{"formula": "OH-covered a-SiO2 with 4.1 OH sites per nm²", "case": "reaction (O)2ZrCl2* + H2O → (O)2ZrCl(OH)* + HCl (co-reactant's ligand exchange; following O-H* + ZrCl4 → O-ZrCl3* + HCl and then O-H* + O-ZrCl3* → (O)2ZrCl2* + HCl; the grafted Zr is bonded to two O and one OH of the surface), simulation cell of area 1.45 nm²", "xc": "HSE06-D3(BJ)//r²SCAN+rVV10 with a CCSD(T) cluster correction", "remark": "r2SCAN+rVV10 missed its lab check on barriers; one patch of a glass that a learned potential made", "ΔE‡ relative to the adsorbed reactants [eV]": 1.07, "TS energy relative to isolated reactants [eV]": 0.04, "reverse barrier from the adsorbed products [eV]": 0.05, "effective activation barrier E_eff (maximum height of any state above any preceding state, desorption included) [eV]": 1.46}